Computed values

non-crystalline Al2O3 carrying 7.2 OH per nm² of surface, Hf atom (bonded to 4 O, and to 2 O of the surface) of intact adsorbed Hf(OtBu)4, 0.45 nm⁻² coverage by r2SCAN on r2SCAN+rVV10 geometries (remark: one small patch, and a learned potential made the glass; the surface is metastable, as it has a lower form; partly dissociated, with a bond stretched by over 18%; a bond of the surface opens) => Bader charge of Hf (ground state) 2.63 e, Bader charge of Hf (with the core hole, counting its charge) 2.76 e, adsorbate's gain of Bader electrons with the core hole (which overstates the charge transfer) 0.18
clean In0.5Ga0.5As(110), Hf atom (bonded to 4 Cl, and to As of the surface) of intact adsorbed HfCl4, 0.69 nm⁻² coverage by r2SCAN on r2SCAN+rVV10 geometries (remark: the alloy is an ordered stand-in) => Bader charge of Hf (ground state) 2.25 e
monoclinic HfO2, Al-Ta pair (AlHf–TaHf), in the q = 0 charge state by r2SCAN => Bader charge of Hf (one atom 4.3 Å from the defect's centre) 2.65 e
Al2Pt in Fm-3m, Hf replacing Pt (HfPt) by r2SCAN => Bader charge of Hf 0.54 e, magnetic moment of Hf 0 μB, relaxation volume 10.1 Å³, shortest Hf-Al distance 2.79 Å, shortest Hf-Pt distance 3.43 Å